Simulation summary

GGA-PBEsol run on Si10Ta2W3 (C2/m), (001) surface plane, 10.2 Å film finished: surface energy γ = 2.35 J m-2
r2SCAN-L run on In2STe (Ima2) (remark: doubtful: the gap is so narrow that the bands may be inverted) finished: electron band mass = 0.37 m₀
r²SCAN run on Cu3NiPt (Imm2), (110) surface plane, 6.3 Å film finished: average nearest-neighbor distance = 2.497 Å, film thickness t from the outermost nuclear positions = 4.344 Å, shortest interatomic distance = 2.459 Å
r2SCAN+SOC run on HfTa5W6 (C2/m), neutral Ta-on-W antisite (TaW) (14-fold site), 24-atom cell finished: density of electronic states g(E) within roughly 0.4 eV on either side of the Fermi level = 0.895 states/eV per atom